According to DD-RSH-CAM, rock salt KBr in #225 has a calculated largest energy gap near the Fermi level of 7.783 eV and a calculated energy separation between the highest filled and lowest empty states of 7.783 eV. When it is measured, the band gap is 7.4 eV (rock salt, mostly low-temperature values).
According to DFT (r2SCAN), a (0001) slab of V-Co compound VCo3 in #194 (18.0 Å thick layer) (remark: doubtful) has an electron work function of 4.95 eV.
At the r²SCAN+D3(BJ) level, ordered Hf0.5Zr0.5S3 in #6 shows a bulk modulus B_0 of 45 GPa.
According to r²SCAN+D4, a (110) slab of Ca-Ga compound Ca5Ga in #123 (10.6 Å thick layer) has an electron work function of 2.87 eV.
At the DFT (r2SCAN) level, a (110) slab of Pd-Cu-Al compound Pd4CuAl3 in #123 (8.6 Å thick layer) shows a ⟨d_NN⟩ of 2.534 Å, a slab thickness between the outermost nuclei of 6.492 Å and a min. internuclear distance of 2.459 Å.
According to optB88-vdW, an ultrathin sheet of Sn4PtS8Se2 in #8 (2-layer-thick film) (remark: doubtful: the reference from which the result counts may be unsound) has an IP of 6.55 eV.
At the r²SCAN+rVV10 level, a H-for-O substitution (HO) (site 2 of 3) in Ag6Mo2O7F3Cl in #156 (sublattice concentration 1/14) shows a net spin magnetisation per cell of 1 Bohr magnetons and a largest local spin magnetic moment μ_spin of 0.471 Bohr magnetons.
At the sX-LDA level, a (11-20) slab of SrPb2Te3 (strontium lead telluride) in #164 (6.9 Å thick layer) shows a calculated band gap of 0.59 eV.
At the DFT (r2SCAN) level, a Te-for-S substitution (TeS) (site 1 of 2) in Sc8P3S4O in #166 (sublattice concentration 1/8) shows an energy of substitution of 1.72 eV.
At the MS-PBEl level, a (110) slab of Pd4SiP in #141 (6.0 Å thick layer) shows an electron work function of 4.47 eV.
At the r²SCAN+D3(BJ)+SOC level, an Y-for-La substitution (YLa) (site 1 of 2) in Ca-La-Sn compound Ca3La3Sn4 in #38 (sublattice concentration 1/9) shows a DOS near E_F (about ±0.4 eV) of 0.552 states/eV per atom.
At the r²SCAN+rVV10 level, Ga3Al4N7 in R3m shows a calculated largest energy gap near the Fermi level of 3.333 eV and a calculated energy separation between the highest filled and lowest empty states of 3.333 eV.
At the HISS+SOC level, a (100) slab of α-Na2UO4 (11.4 Å thick layer) shows a calculated band gap of 4.15 eV.
According to r²SCAN+D3(BJ)-ATM, a neutral missing O atom (VO) (next to 2 Mg and 2 Zn) in ordered Mg0.4Cd0.2Zn0.4O in #5 (30-atom cell, chemical potentials of the pure elements) has a defect formation energy of 5.17 eV.
According to DFT (PBEsol), a neutral missing Cl atom (VCl) in Ag2PbMnCl6 (silver lead manganese chloride) in #148 (cell size N_atoms = 30) has a net spin magnetisation per cell of 14 Bohr magnetons and a largest local spin magnetic moment μ_spin of 4.419 Bohr magnetons.
According to DFT (r2SCAN), a Te-for-S substitution (TeS) (site 2 of 3) in ordered PbCd3S1.5Se2.5 in #8 (sublattice concentration 1/6) has a calculated largest energy gap near the Fermi level of 0.549 eV and a calculated energy separation between the highest filled and lowest empty states of 0.549 eV.
At the DFT (PBEsol) level, a (100) slab of Ba-Rh-Ir-Sn compound BaRhIrSn2 in #129 (4.6 Å thick layer) shows a specific surface energy of 0.87 J m-2.
At the WC level, a neutral Zr-on-Ir antisite defect (ZrIr) in Zr-Ir-Ga compound Zr4IrGa in #97 (cell size N_atoms = 24) shows a DOS near E_F (about ±0.4 eV) of 1.107 states/eV per atom.
According to TASK, an ultrathin sheet of ordered Hf0.6Zr0.4S0.8Se1.2 has an IP of 6.28 eV.
According to MEAM (force field), the Pt-Cu compound PtCu8 in #139 (remark: without LO-TO splitting) has an ω_max(Γ) of 207 cm⁻¹.
According to DFT (PBEsol), a sheet of Al2TeSe has an IP of 5.15 eV.
According to DFT (LDA), Fe substituting for Pt (next to 12 Pt) in CrPt7 in Fm-3m (14.3% Fe) has a DOS near E_F (about ±0.4 eV) of 1.074 states/eV per atom, a spin polarization P close to the Fermi level of 7.33 %, a net spin magnetisation per cell of 7.096 Bohr magnetons and a largest local spin magnetic moment μ_spin of 3.284 Bohr magnetons.
At the MGGAC level, a (110) slab of Ir-Ni-Cu compound IrNiCu2 in #99 (5.5 Å thick layer) shows a DOS near E_F (about ±0.2 eV) of 1.080 states/eV per atom.
At the DFT (LDA) level, Mg2CaZnO4 (magnesium calcium zinc oxide) in #25 (remark: doubtful: it includes the strain energy of another functional's geometry) shows a mixing energy relative to MgZnO2 and MgCaO2 in the Pmmn structure of 31.69 meV atom⁻¹.